Computed values

With DFT (LDA), we obtain for the neutral point defect V_As (site 3 of 6) in GaAl₆As₆Sb (Cm) (42-atom cell) (remark: doubtful) a total spin moment m_s of the cell of 0.500 Bohr magnetons and a largest local magnetic moment (spin contribution) of 0.038 Bohr magnetons.
With DFT (r2SCAN), we obtain for Fe substituting for V (site 1 of 3) in TaV3Ga2C2 (P3m1) (16.7% Fe) (remark: doubtful) a total spin moment m_s of the cell of 1.629 Bohr magnetons.
With DFT (r2SCAN), we obtain for a neutral N vacancy in KAg3CdC6N6 (P312) (34-atom cell) a total spin moment m_s of the cell of 1 Bohr magnetons and a largest local magnetic moment (spin contribution) of 0.437 Bohr magnetons.
With r²SCAN+rVV10, we obtain for the point defect Mn_Cu in SrYCuSe₃ (Cmcm) (1 in 6) (remark: doubtful: the moment doesn't fit the electron count, so bands are partly filled on this k-mesh) a total spin moment m_s of the cell of 4.222 Bohr magnetons and a largest local magnetic moment (spin contribution) of 3.935 Bohr magnetons.
Calculations on the neutral point defect V_Y (site 3 of 3) in ordered Y₃Sc₀.₅Al₀.₅N₄ (R3̄m) (48-atom cell) with TM (remark: doubtful: the moment doesn't fit the electron count, so bands are partly filled on this k-mesh) yield a total spin moment m_s of the cell of 1.476 Bohr magnetons and a largest local magnetic moment (spin contribution) of 0.386 Bohr magnetons.
With DFT-PBEsol, we obtain for Sb substituting for Se (site 1 of 2) in MgGaAlSe2Te2 (P1) (1 in 10) a total spin moment m_s of the cell of 1 Bohr magnetons and a largest local magnetic moment (spin contribution) of 0.282 Bohr magnetons.
Calculations on the point defect Ni_Li in Na₂Li₂RuO₄ (C2/m) (1 in 6) with optPBE-vdW (remark: not the ground state; doubtful: the moment doesn't fit the electron count, so bands are partly filled on this k-mesh) yield a total spin moment m_s of the cell of 5.877 Bohr magnetons and a largest local magnetic moment (spin contribution) of 1.240 Bohr magnetons.
Calculations on the point defect In_Pb (site 1 of 3) in SrPb₃Ti₄O₁₂ (Amm2) (1 in 6) with v2-sregTM yield a total spin moment m_s of the cell of 0.997 Bohr magnetons and a largest local magnetic moment (spin contribution) of 0.429 Bohr magnetons.
Calculations on the point defect Cl_O in Ba₂IrZnO₆ (Fm3̄m) (1 in 18) with DFT (LDA) (remark: not the ground state; doubtful: the moment doesn't fit the electron count, so bands are partly filled on this k-mesh) yield a total spin moment m_s of the cell of 5.373 Bohr magnetons and a largest local magnetic moment (spin contribution) of 1.201 Bohr magnetons.
Calculations on the point defect Ag_K in Fr₂KFeF₆ (Fm3̄m) (1 in 4) with DFT-PBEsol yield a total spin moment m_s of the cell of 20 Bohr magnetons and a largest local magnetic moment (spin contribution) of 4.142 Bohr magnetons.
Calculations on the point defect Cd_Tl in Tl₂ZrBr₆ (R3̄) (1 in 8) with HLE17 yield a total spin moment m_s of the cell of 1 Bohr magnetons and a largest local magnetic moment (spin contribution) of 0.282 Bohr magnetons.
Calculations on the point defect Sr_Np in NpSi₃ (P4/mmm) (1 in 8) with DFT (r2SCAN) (remark: doubtful) yield a total spin moment m_s of the cell of 3.224 Bohr magnetons.
With r²SCAN+rVV10, we obtain for the point defect Cd_Mn in Ca₂MnSbO₆ (P2₁/m) (1 in 4) (remark: not the ground state) a total spin moment m_s of the cell of 11 Bohr magnetons and a largest local magnetic moment (spin contribution) of 3.416 Bohr magnetons.
Calculations on the neutral point defect V_Sn in Na₂MnSnSe₄ (I4̄) (32-atom cell) with SCAN+rVV10 yield a total spin moment m_s of the cell of 0.000 Bohr magnetons and a largest local magnetic moment (spin contribution) of 3.932 Bohr magnetons.
With DFT-PBEsol, we obtain for Li substituting for Ga in zinc-blende GaN (F-43m) (1 in 16) (remark: doubtful: the moment doesn't fit the electron count, so bands are partly filled on this k-mesh) a total spin moment m_s of the cell of 0.888 Bohr magnetons and a largest local magnetic moment (spin contribution) of 0.106 Bohr magnetons.
Calculations on the neutral point defect Cl_Cu (4-fold site) in rubidium copper trichloride (I4/mmm) (30-atom cell) with DFT (r2SCAN) yield a total spin moment m_s of the cell of 0.000 Bohr magnetons and a largest local magnetic moment (spin contribution) of 0.373 Bohr magnetons.
With r²SCAN+D3(BJ), we obtain for Mg₈PSe₇ (Imma) (middle pair) a total spin moment m_s of the cell of 2 Bohr magnetons and a largest local magnetic moment (spin contribution) of 0.328 Bohr magnetons.
With PBEsol+D3, we obtain for the point defect Ge_Ga (site 1 of 2) in In₅Ga₂As₇ (R3m) (25% Ge) (remark: doubtful) a total spin moment m_s of the cell of 0.117 Bohr magnetons and a largest local magnetic moment (spin contribution) of 0.052 Bohr magnetons.
Calculations on the neutral point defect Cl_Mn in Tl₂MnCl₂Br₄ (I4/mmm) (36-atom cell) with PBEsol+SOC yield a total spin moment m_s of the cell of 9.997 Bohr magnetons, a largest local magnetic moment (spin contribution) of 2.995 Bohr magnetons and a maximum absolute local orbital moment of 0.062 Bohr magnetons.
With DFT (LDA), we obtain for the point defect Bi_W (site 1 of 4) in ordered WSe₁.₅Te₀.₅ (Pmm2) (1 in 8) (remark: doubtful) a total spin moment m_s of the cell of 0.191 Bohr magnetons and a largest local magnetic moment (spin contribution) of 0.036 Bohr magnetons.
With DFT (r2SCAN), we obtain for Fe substituting for Mn in TiMnO4 (I-4m2) (1 in 5) a total spin moment m_s of the cell of 16 Bohr magnetons and a largest local magnetic moment (spin contribution) of 3.325 Bohr magnetons.
Calculations on the point defect Se_N in CuCNS (P6₃mc) (1 in 8) with DFT (r2SCAN) yield a total spin moment m_s of the cell of 0.999 Bohr magnetons and a largest local magnetic moment (spin contribution) of 0.369 Bohr magnetons.
With MS1, we obtain for the point defect P_Sn in Sn₂TiO₄ (P4₂/mbc) (1 in 8) (remark: doubtful: the cells may be in different spin or electronic states, so their differences needn't come from the stated change) a total spin moment m_s of the cell of 0.333 Bohr magnetons and a largest local magnetic moment (spin contribution) of 0.159 Bohr magnetons.
Calculations on Ba substituting for Y in hexagonal YH3O3 (P63/m) (1 in 4) with DFT-PBEsol (remark: doubtful: the moment doesn't fit the electron count, so bands are partly filled on this k-mesh) yield a total spin moment m_s of the cell of 0.709 Bohr magnetons and a largest local magnetic moment (spin contribution) of 0.029 Bohr magnetons.